First-principles data

compound; space group; method; energy of formation [eV per atom]
MgCaSe2; Cmcm; r2SCAN+rVV10; -1.8
RbBrCl3; P1; r2SCAN+rVV10; -1.1
PuFePbO6; P-31c; r2SCAN+U; -2.0
MnCoGa2; P4/mmm; r2SCAN; -0.2
K2CuZnF6; P4/mmm; r2SCAN; -2.6
NpInK2O6; Fm-3m; r2SCAN; -2.3
Au2AgKF8; I-4; r2SCAN; -1.6
AgK2Cl3F; Immm; r2SCAN+rVV10; -1.8